Within DFT-HSE06, bilayer nickelate La3Ni2O6 (remark: doubtful: it includes the strain energy of another functional's geometry) is found to have a heat of formation of -2.65 eV atom⁻¹.
ordered K0.5Rb0.5HF2 [I422, No. 97] was studied in vdW-DF2 (remark: without LO-TO splitting), where its highest Γ-point phonon frequency equals 1376 cm-1.